Calculated properties

DFT-PBEsol gives a (11-20) slab of Pt2Ti2GeSi in R3m (4.2 Å film) an average nearest-neighbor distance of 2.432 Å, a slab thickness between the outermost nuclei of 2.325 Å and a minimum interatomic distance of 2.394 Å.
DFT-PBEsol gives a (110) slab of aluminum nitride (AlN) in F-43m (7.7 Å film) an average nearest-neighbor distance of 1.844 Å, a slab thickness between the outermost nuclei of 6.178 Å and a minimum interatomic distance of 1.788 Å.
DFT-PBEsol gives a (100) slab of SnPbS2 in C2/m (8.2 Å film) an average nearest-neighbor distance of 2.646 Å, a slab thickness between the outermost nuclei of 6.461 Å and a minimum interatomic distance of 2.605 Å.
DFT-PBEsol predicts that a (010) slab of Ga2S2Se in Cc (13.1 Å film) has an average nearest-neighbor distance of 2.313 Å, a slab thickness between the outermost nuclei of 11.95 Å and a minimum interatomic distance of 2.228 Å.
DFT-PBE predicts that a (100) slab of SnGeO4 in Cmmm (6.5 Å film) has an average nearest-neighbor distance of 1.911 Å, a slab thickness between the outermost nuclei of 6.365 Å and a minimum interatomic distance of 1.795 Å.
DFT-PBEsol gives the (10-10) surface of Ni2Ge in P63/mmc (13.8 Å film) an average nearest-neighbor distance of 2.348 Å, a slab thickness between the outermost nuclei of 12.65 Å and a minimum interatomic distance of 2.226 Å.
DFT-PBEsol predicts that a (001) slab of CoMnSi in Pnma (13.6 Å film) has an average nearest-neighbor distance of 2.299 Å, a slab thickness between the outermost nuclei of 12.37 Å and a minimum interatomic distance of 2.205 Å.
DFT-PBEsol gives the (010) surface of Co2P in Pnma (3.5 Å film) an average nearest-neighbor distance of 2.162 Å, a slab thickness between the outermost nuclei of 1.831 Å and a minimum interatomic distance of 2.150 Å.
DFT-PBE gives a (010) slab of chalcostibite copper antimony disulfide in Pnma (7.7 Å film) an average nearest-neighbor distance of 2.305 Å, a slab thickness between the outermost nuclei of 6.378 Å and a minimum interatomic distance of 2.240 Å.
DFT-PBEsol gives a (001) slab of cassiterite (stannic oxide) (6.4 Å film) an average nearest-neighbor distance of 1.987 Å, a slab thickness between the outermost nuclei of 5.114 Å and a minimum interatomic distance of 1.968 Å.
DFT-PBEsol predicts that a (100) slab of Ni2CoSi6 in Immm (7.6 Å film) has an average nearest-neighbor distance of 2.307 Å, a slab thickness between the outermost nuclei of 5.781 Å and a minimum interatomic distance of 2.263 Å.
DFT-PBEsol predicts that a (110) slab of cubic sodium bismuthide (13.4 Å film) has an average nearest-neighbor distance of 3.202 Å, a slab thickness between the outermost nuclei of 11.29 Å and a minimum interatomic distance of 3.122 Å.
DFT-PBE predicts that a (10-10) slab of Nb2TaN3 in R32 (4.4 Å film) has an average nearest-neighbor distance of 2.107 Å, a slab thickness between the outermost nuclei of 2.793 Å and a minimum interatomic distance of 2.045 Å.
DFT (LDA) gives a (100) slab of orthorhombic nickel germanide in Pnma (7.9 Å film) an average nearest-neighbor distance of 2.322 Å, a slab thickness between the outermost nuclei of 7.070 Å and a minimum interatomic distance of 2.287 Å.
DFT-PBE gives a (100)-oriented film of zirconium trialuminide (ZrAl3) (about 8 Å thick, with Ag for the outermost Al) an average nearest-neighbor distance of 2.812 Å, a z_max − z_min of the atomic positions of 6.420 Å and a distance from a substituted site to the nearest host atom in the film of 2.846 Å.
DFT-PBE gives a (11-20) slab of Al2InSb3 in P3m1 (6.7 Å film) an average nearest-neighbor distance of 2.711 Å, a slab thickness between the outermost nuclei of 5.286 Å and a minimum interatomic distance of 2.669 Å.
rev-vdW-DF2 predicts that a 2D sheet of alpha-germanium monoselenide (4 layers) has an average nearest-neighbor distance of 2.570 Å, a z_max − z_min of the atomic positions of 19.17 Å and a mean interlayer d-spacing of 5.521 Å.
DFT-PBE gives the (010) surface of Pd2GeSi in Pmc21 (12.6 Å film) an average nearest-neighbor distance of 2.466 Å, a slab thickness between the outermost nuclei of 11.39 Å and a minimum interatomic distance of 2.379 Å.
DFT-PBE predicts that a (11-20) slab of Ti2NBr in P-6m2 (6.2 Å film) has an average nearest-neighbor distance of 2.181 Å, a slab thickness between the outermost nuclei of 6.073 Å and a minimum interatomic distance of 1.960 Å.
DFT-PBE predicts that a (11-20) slab of cesium hexafluorobismuthate (CsBiF6) in R-3 (4.1 Å film) has an average nearest-neighbor distance of 2.158 Å, a slab thickness between the outermost nuclei of 2.874 Å and a minimum interatomic distance of 2.034 Å.
DFT-PBE gives a (100) slab of Pb3NiP4 in I-42m (8.9 Å film) an average nearest-neighbor distance of 2.393 Å, a slab thickness between the outermost nuclei of 7.468 Å and a minimum interatomic distance of 2.138 Å.
DFT-PBEsol gives a (10-10)-oriented film of zirconium mononitride (ZrN) (about 8 Å thick, with C for the outermost N) an average nearest-neighbor distance of 2.252 Å, a z_max − z_min of the atomic positions of 6.939 Å and a distance from a substituted site to the nearest host atom in the film of 2.202 Å.
DFT-PBE predicts that a (0001) slab of hexagonal close-packed zinc (4.9 Å film) has an average nearest-neighbor distance of 2.633 Å, a slab thickness between the outermost nuclei of 2.463 Å and a minimum interatomic distance of 2.633 Å.
DFT-PBE predicts that a (10-10) slab of BiIn2 in P6_3/mmc (9.5 Å film) has an average nearest-neighbor distance of 3.133 Å, a slab thickness between the outermost nuclei of 7.868 Å and a minimum interatomic distance of 2.960 Å.
DFT-PBE gives the (11-20) surface of InAlPSb in P3m1 (4.3 Å film) an average nearest-neighbor distance of 2.463 Å, a slab thickness between the outermost nuclei of 3.285 Å and a minimum interatomic distance of 2.317 Å.
rev-vdW-DF2 gives a 2D sheet of molybdenum dibromide dioxide (MoO2Br2) in Cc (2 layers) an average nearest-neighbor distance of 2.039 Å, a z_max − z_min of the atomic positions of 12.44 Å and a mean interlayer d-spacing of 7.569 Å.
DFT (LDA) predicts that a (100) slab of cesium lead tribromide (CsPbBr3) in I4/mcm (11.9 Å film) has an average nearest-neighbor distance of 2.996 Å, a slab thickness between the outermost nuclei of 10.39 Å and a minimum interatomic distance of 2.769 Å.
DFT-PBEsol gives a (100) slab of WTa in Cmmm (8.0 Å film) an average nearest-neighbor distance of 2.667 Å, a slab thickness between the outermost nuclei of 6.241 Å and a minimum interatomic distance of 2.608 Å.
DFT-PBEsol predicts that a (100) slab of AlGa4As5 in I-4 (13.5 Å film) has an average nearest-neighbor distance of 2.483 Å, a slab thickness between the outermost nuclei of 12.38 Å and a minimum interatomic distance of 2.442 Å.
DFT-PBE predicts that a (001)-oriented film of zirconium disilicide (ZrSi2) (about 9 Å thick, with Ta for the outermost Zr) has an average nearest-neighbor distance of 2.533 Å, a z_max − z_min of the atomic positions of 7.691 Å and a distance from a substituted site to the nearest host atom in the film of 2.563 Å.
DFT-PBEsol predicts that a (10-10) slab of FeHfGe in P-62m (11.2 Å film) has an average nearest-neighbor distance of 2.511 Å, a slab thickness between the outermost nuclei of 9.884 Å and a minimum interatomic distance of 2.331 Å.
PBE+D3(BJ) gives a 2D sheet of 4Hc-tantalum diselenide in P6_3mc (2 layers) an average nearest-neighbor distance of 2.597 Å, a z_max − z_min of the atomic positions of 9.575 Å and a mean interlayer d-spacing of 6.202 Å.